{"formula": "o-phase Hf0.5Zr0.5O2(100) on an amorphous SiO2 layer", "case": "O vacancy (charge 0; 4.5 Å into the orthorhombic Hf0.5Zr0.5O2 from the interface; nearest its centre are Zr at 2.0 Å, Hf at 2.1 Å and Zr at 2.2 Å) in a stack", "xc": "PBEsol on HSE06 geometries", "remark": "atoms' shifts narrowly missed their lab check; one small model of the interface; the alloy is an ordered stand-in", "initial-state Zr 3d binding-energy shift caused by the defect (one atom 2.0 Å from the defect's centre) [eV]": 0.01, "initial-state Hf 4f binding-energy shift caused by the defect (one atom 2.1 Å from the defect's centre) [eV]": -0.06, "initial-state Zr 3d binding-energy shift caused by the defect (one atom 2.2 Å from the defect's centre) [eV]": -0.29, "initial-state O 1s binding-energy shift caused by the defect (one atom 2.5 Å from the defect's centre) [eV]": 0.10, "initial-state O 1s binding-energy shift caused by the defect (one atom 2.7 Å from the defect's centre) [eV]": 0.08, "initial-state O 1s binding-energy shift caused by the defect (mean over 2 atoms 2.8 Å from the defect's centre) [eV]": 0.10}